At the r²SCAN level, Ba2AlIO6 (space group Fm-3m) shows a density of 6.47 g/cm³, an energy above competing phases of 226 meV/atom and a cohesive energy of 4.75 eV/atom.
At the r2SCAN+U level, TiV2O4 (space group P-3m1) shows a formation energy of -2.5 eV/atom.
According to r2SCAN+rVV10, an As2Se3(100) slab (space group C2/m) has a surface energy of 0.2 J/m2.
According to r²SCAN, the calcium aluminum germanide CaAlGe3 (space group R3m) has a computed band gap of 0.0 eV.
According to r2SCAN+rVV10, BiAsS3 (space group P21/m) has a volume of 24 Å³/atom.
Experiment gives BaZnSnSe4 (orthorhombic) a density of 5.081 g/cm³ (calculated from X-ray cell). At the r²SCAN level, BaZnSnSe4 (space group Ama2) shows a density of 4.94 g/cm³, an energy above competing phases of -18 meV/atom and a cohesive energy of 3.57 eV/atom.
At the r2SCAN+rVV10 level, Hg2ZnS3 (space group Cmc21) shows a formation energy of -0.5 eV/atom.
At the r²SCAN level, the samarium europium nickel carbide Sm4EuNi3C (space group Pmmn) (remark: 4f moments left out; the magnetic order is undecided) shows a magnetic moment of 0.9 μB/atom.
At the r²SCAN level, Ba2IrO3N (space group Immm) shows a shear modulus of 65 GPa and a Young's modulus of 166 GPa.
According to r2SCAN+rVV10, the gallium sulfide Ga3S7 (space group Cm) has a volume of 23 Å³/atom.
At the HSE level, CoIBr (space group I212121) shows a computed least direct gap of 3.41 eV.
According to r2SCAN+U, AgNiFeSnO5 (space group Cmc21) has a bulk modulus of 154 GPa.
At the the RPA on a reaction (on r2SCAN's orbitals) level, Al4Ge3SiSe4 (space group P3m1) shows an energy to give off solid Se by the RPA of 1.90 eV per Se atom.
At the r2SCAN+rVV10 level, the aluminum hafnium telluride Al2HfTe5 (space group Pnma) shows a formation energy of -0.7 eV/atom.
At the r2SCAN+U level, Cu3FeRh4O9 (space group P1) shows a shear modulus of 31 GPa and a Young's modulus of 86 GPa.
According to r2SCAN+rVV10, Sn2SbO6 (space group C2/c) has a volume of 12 Å³/atom.
According to r2SCAN+U, the copper chromium titanium oxide CuCrTiO4 (space group P-1) has a volume of 12 Å³/atom.
According to optB86b-vdW, W3As4Se12 (space group P31m) has a volume of 24 Å³/atom.
According to r²SCAN, CoPb intermetallic (space group P6/mmm) has a largest atomic moment of 1.63 μB, a magnetisation of 0.02 T, a size of the spin polarisation at Fermi level of 1 % and a lead of parallel spins over the best other order of -29 meV per magnetic atom.
At the r²SCAN level, BaMn4O12 (space group Im-3m) shows a formation energy of -1.2 eV/atom.
At the r2SCAN+U level, Co2Au2O5 (space group P42mc) shows a magnetic moment of 0.0 μB/atom.
According to r2SCAN+rVV10, Rb2K2ZrPo4 (space group Pnma) has a density of 4.65 g/cm³, an energy above competing phases of -6 meV/atom and a cohesive energy of 3.16 eV/atom.
According to r2SCAN+rVV10, Ni2MoS5 (space group Pm) has a magnetic moment of 0.0 μB/atom.
At the r2SCAN+rVV10 level, the zirconium molybdenum oxide ZrMo2O7 (space group P-1) shows a density of 5.58 g/cm³, an energy above competing phases of 45 meV/atom, a cohesive energy of 6.38 eV/atom and a states at Fermi level of 0.11 per eV per atom.